Task: estimate the r2SCAN result for interstitial oxygen at the 90° Shockley partial with an gallium core in GaAs [F-43m] (Burgers vector 1/6⟨112⟩, line along ⟨110⟩, glide plane (111), core structure: glide set, with the double-period reconstruction, one defect per 16.0 Å of line) (remark: this method missed its lab check in Si; includes the potential of a charged line, which depends on the cell).
Answer: dislocation binding energy with the Fermi level at the middle of the band gap, positive if attractive, defect charge 0 in the bulk and +2 at the dislocation core 1.50 eV

Task: estimate the r2SCAN on r2SCAN+rVV10 geometries result for a surface Mo atom (bonded to O and 10 Mo, and to O of the adsorbate; 1.2 Å below the adsorbate-free surface's top heavy atom; one of 2 alike) beside intact adsorbed MoOCl4 on half-monolayer (2×1) phase of O in triply coordinated sites on Mo(110) (at a coverage of 0.89/nm²) (remark: partly dissociated, with a bond stretched by over 18%; at best metastable, as a reacted form is lower).
Answer: ground-state Bader charge of Mo 0.61 e, q<sub>Bader</sub>(Mo) with the core hole (hole charge included) 0.16 e, on-site spin magnetic moment μ<sub>s</sub> of Mo (ground state, no core hole) -0.01 μB and local spin magnetic moment on Mo in the core-hole state -0.11 μB

Task: estimate the ωB97M-V/SMD//B3LYP-D4 result for the aqueous cleavage of the Si-C bond of SiF<sub>3</sub>-CH<sub>2</sub>OH (a cluster model of a low-k film, as made or after a plasma) by F⁻ (extra explicit waters: 3, etchant: 1 M, mechanism: associative) (remark: this method missed its lab check).
Answer: overall free-energy barrier ΔG‡ (25 °C, largest climb from the reactants or any earlier minimum) 125.0 kJ/mol, log10(k<sub>Eyring</sub>/s⁻¹) per bond at 25 °C with 1 mol/L etchant -9.1 and log10 k<sub>Eyring</sub> (second order, per bond, k in L mol⁻¹ s⁻¹, dilute limit, 25 °C) -3.8

Q: What does harmonic transition-state theory on RPBE//rev-vdW-DF2 give for surface reaction SiH<sub>3</sub>CH<sub>3</sub>* → CH<sub>3</sub>* + SiH<sub>3</sub>* over Si-terminated tetragonal WSi<sub>2</sub>(112) pre-covered by 16.9 F atoms per square nanometre (supercell area of 1.24 nm²) (remark: the surface itself rearranges; the layer rearranges into a lower form than its reference; the layer has a lower arrangement that the search missed; the barrier may be too high, as the path starts above the reactants' lowest state; counts from the reactant's rearranged layer; the top may be too high, as its layer is in a higher form than the reactant's; may include a further rebuilding of the surface; only an estimate, as no saddle converged; the reactant is unbound in this method, so this means little)?
A: The log10 of the rate constant of the forward reaction in s⁻¹ at 200 °C is -61.5, the log10 of the rate constant of the forward reaction in s⁻¹ at 300 °C is -48.9 and the log10 of the rate constant of the forward reaction in s⁻¹ at 400 °C is -40.1.

Q: What does r2SCAN+rVV10 give for a gain peak (mostly the rock of CH3 bonded to C) in the infrared difference spectrum (after less before, reacting groups only, field normal to the surface, 20 cm-1 line width) of the step O-AlMe(OiPr)* + H2O → O-Al(OH)(OiPr)* + CH4 (earlier: AlMe2(OiPr) monomer binds at O-H and loses Me as CH4) on a-InGaZnO<sub>4</sub> surface at a coverage of 6.9 OH/nm² (1.2 nm² surface cell) (remark: such values missed their lab check in r2SCAN+rVV10; one small patch, and a learned potential made the glass; the product may have lower forms)?
A: The harmonic vibrational frequency is 1124 cm^-1.

Q: What does r2SCAN give for an O atom (bonded to 4 Zn; 3.71 Å from the defect) at an O vacancy with one H 4.6 Å away (charge -1; as H on metal; the missing O was bonded to 3 In and 1 Zn; the metals nearest to the vacant site are In at 1.7 Å, In at 2.3 Å, In at 2.5 Å, In at 2.5 Å and Zn at 3.5 Å) in amorphous indium zinc oxide with an atomic In:Zn ratio of 1:1 (remark: such values missed their lab check; a learned potential made the glass; it may ionize in a larger cell; metals trap two of the electrons, and in HSE06 such forms are almost never as stable as charge +1; the sign means little, as η is near 1)?
A: The ¹⁷O quadrupolar coupling constant C_Q is 2.25 MHz and the asymmetry η<sub>Q</sub> of the quadrupole coupling tensor is 0.96.

Q: What does r2SCAN+rVV10 give for the reaction O-Ti(OiPr)3* → O-TiH(OiPr)2* + Me2C=O (β-hydride elimination; following O-H* + Ti(OiPr)4 → O-Ti(OiPr)3* + iPrOH; the grafted Ti is bonded to one O and one OH of the surface) on anatase TiO<sub>2</sub>(001) with a terminal hydroxyl coverage of 4.7 OH/nm² (1.28 nm² supercell) (remark: not checked against measurements)?
A: The reaction energy with products at infinite separation is 2.68 eV, the reaction energy to the separated products at the best site found is 2.18 eV, the ΔE(ads. products), pre-desorption reaction energy is 1.95 eV and the desorption energy of the gas-phase product is 0.73 eV.

Q: What does DD-r2SCAN give for F at the O position paired with Ge at the La position in A-type La<sub>2</sub>O<sub>3</sub> (most stable configuration of each charge state) (remark: not checked against measurements)?
A: The algebraically smallest eigenvalue of P<sub>ij</sub>, the elastic dipole tensor, in the 0 charge state (positive if the crystal expands) is -0.2 eV, the median of the three elastic dipole tensor eigenvalues for the defect with charge 0 (positive when the crystal tends to expand) is 0.8 eV and the largest principal value of the elastic dipole tensor in charge state 0 (positive for lattice expansion) is 5.4 eV.

Q: What does r2SCAN+rVV10 on rescaled rev-vdW-DF2 geometries give for the Al-terminated Al<sub>3</sub>Ti(110) surface with one Al atom at 5.4 Å depth replaced by Rh (remark: the same calculation in rev-vdW-DF2 missed its lab check on pure metals)?
A: The Rh_Al defect formation energy with chemical potentials from solid Rh and solid Al is -0.25 eV.

Q: What does r2SCAN+rVV10 give for one H2 molecule in glassy Sc<sub>2</sub>O<sub>3</sub> (at one cell's bottleneck, in a ring of 3 Sc and 3 O atoms, centred 1.83 Å from the nearest atom of the undisturbed glass, closest contact H to O 1.87 Å) (remark: a learned potential made the glass; bonds of the glass change; for the intact gas, which may also react with the glass)?
A: The hop length is 3.0 Å, the maximum host-atom displacement between the endpoints of the migration step is 0.2 Å, the E<sub>TS</sub> − E(shallower site) for that single hop at coarser settings is 1.04 eV and the diffusion barrier of that individual hop from its more stable site, with coarser settings is 1.30 eV.

Q: What does PBE0-D3(BJ)//ωB97X-D3(BJ) give for the gas-phase protolysis Cu(P(CH3)3)(acac) + HCOOH → Cu(P(CH3)3)(HCOO) + Hacac (Hacac: acetylacetone (enol), acac: acetylacetonate) (remark: the same calculation in ωB97M-V missed its lab check on transition metals' reaction enthalpies)?
A: The Δ<sub>r</sub>H(298 K) is 5.7 kJ/mol.

Task: estimate the rev-vdW-DF2 result for SiH<sub>2</sub>Cl adsorbed on Co-precovered (5.4 nm⁻²) Si-terminated CoSi<sub>2</sub>(111) (supercell area of 1.12 nm²).
Answer: q<sub>Bader</sub>(ads) -0.01 e, work function shift upon adsorption 0.08 eV and highest unscaled harmonic adsorbate frequency ω<sub>max</sub> 1514 cm^-1

Q: What does harmonic transition-state theory on rev-vdW-DF2 give for the reaction Rh(cyclo[C(CHCH3)CHCHCHCH])(chd)* → Rh(chd)* + cyclo[C(CHCH3)CHCHCHCH]* on Rh(211) (chd: 1,3-cyclohexadiene) (remark: this method missed its lab check on barriers; an adsorbate's ring lies on the surface, and has nearly left its metal)?
A: The log10 of the rate constant of the forward reaction in s⁻¹ at 200 °C is 9.0, the log10 of the rate constant of the forward reaction in s⁻¹ at 300 °C is 9.6 and the log10 of the rate constant of the forward reaction in s⁻¹ at 400 °C is 10.0.

Q: What does ωB97X-D3(BJ) give for the transition state of the gas-phase ligand exchange Ti(CH3)2Cp2 + SiH2Cl2 → Ti(CH3)Cp2Cl + SiH2ClCH3 (on the singlet potential energy surface)?
A: The distance between the Ti and C atoms of the bond being broken is 2.63 Å, the Ti–C Mayer BO (bond being broken) is 0.37, the distance between the Si and Cl atoms of the bond being broken is 2.58 Å, the Si–Cl Mayer BO (bond being broken) is 0.48, the distance between the Ti and Cl atoms of the bond being made is 3.70 Å and the BO_Mayer(Ti–Cl) of the forming bond is 0.15.

Task: estimate the r2SCAN result for N on O's site near the interface of SiO2 on Si(001) (within a-SiO<sub>2</sub>, 0.5 Å beyond interface 2, first shell of 2 Si) (remark: one site in one model; shallow levels aren't counted).
Answer: equilibrium charge state at E<sub>F</sub> = E<sub>VBM</sub> of Si 0.00 e and equilibrium charge state at E<sub>F</sub> = E<sub>C</sub> in Si -1 e

Q: What does PBEsol give for the band of the rock of CH3 bonded to Si (the 3rd highest in wavenumber of 3 such; one mode per cell) at the reacting site before the step O-SiMe3* + Al2Me6 → O-Al2Me5* + SiMe4 (earlier: SiMe3(NMe2) binds at O-H and loses NMe2 as HNMe2) on hydroxylated (101) face of α-cristobalite SiO<sub>2</sub> with 4.9 OH nm⁻² present as single silanols (1.6 nm² surface cell) (remark: such values missed their lab check in r2SCAN+rVV10)?
A: The harmonic vibrational frequency is 641 cm^-1.